Computed values

When AsTeSe4 in C2/m is calculated with r2SCAN+rVV10, the calculated density is 5.72 g cm⁻³, the decomposition energy (negative if stable) is 68 meV/atom, the cohesive energy is 2.71 eV/atom and the DOS at the Fermi level is 0.45 per eV per atom.

We ran r²SCAN on orthorhombic GaIr3O8 in Immm, orthorhombic and found that its volume is 10 Å³ per atom.

When trigonal FeGa35N36 in P3m1, trigonal is calculated with r²SCAN, the calculated density is 6.08 g cm⁻³, the decomposition energy (negative if stable) is 8 meV/atom and the cohesive energy is 4.47 eV/atom.

We ran HSE06 on monoclinic GeNa2S3 in P21/c, monoclinic and found that its calculated lowest direct bandgap is 3.68 eV.

When orthorhombic Eu3LiO4 in Pnma, orthorhombic is calculated with r²SCAN, the E_form is -3.0 eV/atom.

When a dilute P solute in CoNi7Si8 in P-1 is calculated with r²SCAN, the P solution enthalpy is -0.32 eV, the solution energy of P at the solubility limit is 0.15 eV and the misfit volume of P is -0.3 Å3.

We ran r²SCAN on tetragonal BrHf4N20Y16 in P-4, tetragonal (spin polarization neglected) and found that its E_form is -1.8 eV/atom.

When orthorhombic CuGePS in Pmn21, orthorhombic is calculated with r²SCAN, the modulus of rigidity (G) is 47 GPa and the Young's modulus is 119 GPa.

When LuMoO4 in P2/c is calculated with HSE06, the calculated band gap is 1.6 eV.

We ran HSE06, as a correction to r2SCAN+rVV10 on a (20-1) slab of monoclinic MnMo2S4 in C2/m, monoclinic and found that its IP (HSE06) is 5.09 eV and its E_vac − E_CBM (HSE06, most stable face) is 4.06 eV.

We ran r2SCAN+rVV10 on CaCe3Se4 in C2/m and found that its E_form is -2.2 eV/atom.

We ran r²SCAN on the (211) surface of pyrochlore Lu2Ti2O7 in Fd-3m and found that its γ_surf is 1.6 J/m².

When tetragonal Ba3GeO5 in I4/mcm, tetragonal is calculated with r2SCAN+rVV10, the elongation of the equilibrium crystal shape is 1.103, the equilibrium crystal shape (ECS) flatness is 1, the percentage area of the main crystallographic form in the equilibrium habit is 41 %, the average surface energy γ_avg of the Wulff particle is 0.95 J/m², the E_f of a 5 nm nanoparticle is -2.680 eV/atom and the sphericity (Wulff construction) is 0.93.

We ran r2SCAN+rVV10 on tetragonal N3YZr2 in I4/mmm, tetragonal and found that its calculated density is 6.82 g cm⁻³, its decomposition energy (negative if stable) is 46 meV/atom, its cohesive energy is 7.12 eV/atom and its DOS at the Fermi level is 0.25 per eV per atom.

We ran r²SCAN on tetragonal Cr3Mo4 in I4/mmm, tetragonal (spin polarization neglected) and found that its E_form is 0.2 eV/atom.

We ran r²SCAN on Sm2Mg2Zn15 in R-3m and found that its calculated density is 7.15 g cm⁻³, its decomposition energy (negative if stable) is 11 meV/atom and its DOS at the Fermi level is 0.23 per eV per atom.